Simulation summary

We ran r²SCAN+rVV10 on C9H6DyN3O7 [#2] and found that its bulk modulus K is 32 GPa.

When Li2PuAsN [I4/mcm] is calculated with DFT (r2SCAN), the Pu-projected spin moment magnitude from a calculation with spin-orbit coupling is 3.55 μB.